Computed values

When the aqueous cleavage of the Si-Ge bond of SiH(OH)2-GeH3 (a cluster model of SiGe) by HF (3 further explicit waters, etchant at 1 mol/L, associative path) is calculated with PBE0-D3(BJ)/SMD//B3LYP-D4 (remark: this method missed its lab check; ωB97M-V's barriers for Ge and SiGe are far above those from measured etch rates), the activation free energy at 25 °C (largest rise from the reactants or any earlier minimum) is 56.2 kJ mol⁻¹ and the log10 of the pseudo-first-order Eyring rate constant per bond in s⁻¹ at 25 °C and 1 mol/L etchant is 2.9. When the Ta_Si defect in diamond cubic Si (Fd-3m) (charge +1, Ta relaxed off the site, no free-carrier scattering, 1e20 defects/cm³) is calculated with PBEsol (partly with r²SCAN force constants) + T-matrix and Boltzmann transport (remark: the same calculation in r2SCAN missed its lab check on dopants that give free carriers; from a small supercell, whose images affect the defect strongly), the average rate of phonon scattering by defects at 1 THz is 1.7 ns⁻¹, the average rate of phonon scattering by defects at 1.5 THz is 18 ns⁻¹, the average rate of phonon scattering by defects at 2 THz is 320 ns⁻¹, the average rate of phonon scattering by defects at 3 THz is 190 ns⁻¹, the average rate of phonon scattering by defects at 4 THz is 150 ns⁻¹ and the average rate of phonon scattering by defects at 6 THz is 150 ns⁻¹. We ran binary-encounter-Bethe (BEB) theory on Hartree-Fock orbitals with an ωB97M-V threshold on gaseous SiMe3Et (name: ethyltrimethylsilane) (remark: not checked against measurements) and found that its total electron impact ionisation cross-section at 70 eV is 17.6 Å², its total electron impact ionisation cross-section at 100 eV is 16.9 Å², its total electron impact ionisation cross-section at 200 eV is 13.2 Å², its total electron impact ionisation cross-section at 500 eV is 7.63 Å² and its total electron impact ionisation cross-section at 1000 eV is 4.59 Å². When the etch reaction ZnCl2(s) + 2 CH3OH(g) → Zn(OCH3)2(g) + 2 HCl(g) of bulk solid ZnCl2 (Pna21) is calculated with r²SCAN+rVV10, the overall reaction energy per atom removed is 3.70 eV. When the Vac_W–O_Se center in 2H-WSe2 (2H polytype, at the measured lattice, charge 0, Cs symmetry, local vibrational mode: the 4th highest of 4, mostly of atoms other than the defect's O, in a phonon gap) is calculated with r2SCAN (remark: its lab check passed, but had no case like this; the ground state's spin is unsure), the harmonic vibrational wavenumber is 153 cm⁻¹. We ran RPBE + Boltzmann transport with electron-phonon scattering on fluorite-type AuGa2 (remark: the same calculation in r2SCAN missed its lab check on Hall coefficients for a constant mean free path) and found that its ordinary low-field Hall coefficient RH at 295 K (negative for electrons) is 0.761 ×10⁻¹⁰ m³/C and its 295 K carrier Hall mobility (phonon scattering only) is 6.5 cm²/Vs. We ran r²SCAN+rVV10 on the reaction C=C + H2O → C(OH)-CH of one molecule with one C=C bond in hydrogenated amorphous carbon (a-C:H, 36 at.% H, C96H54 cell) (at one 1.37 Å bond picked for a low product, with the attacked C bonded to 1 H and 2 C, and the double bond's other C to 3 C at angles of 108° and 127° to the bond, with the molecule beside it, before it reacts) (remark: the glass is a bond-switching model) and found that its distance from the attacked C to the double bond's other C is 1.37 Å, its distance between the attacked C and the O of the molecule is 3.76 Å, its distance of the transferred hydrogen atom from the molecule's oxygen atom is 0.97 Å and its distance from the double bond's other C to the transferred H is 5.52 Å. When the gas-phase electron–MoO2(OH) collision process yielding the MoO(OH)⁺ fragment ion, a neutral O atom and 2 free electrons is calculated with ωB97M-V//ωB97X-D3(BJ) (remark: not checked against measurements; unsure, as CCSD(T) disagrees), the minimum energy thermochemically required for the reaction at 0 K is 14.01 eV.